Formula, Symmetry, Functional, Remark, Result
ZnSiP2, "Pna2_1, #33", DFT (PBEsol), -, average volume per atom 19 Å^3/atom
RbTe, Pbam, r2SCAN meta-GGA, doubtful, static dielectric constant 9
Ni5GeAl, "P4/mmm, #123", DFT (PBEsol), -, K_0 167 GPa
lithium gallium telluride (LiGaTe2), "I4/mcm, #140", HSE06 hybrid DFT, -, average volume per atom 27 Å^3/atom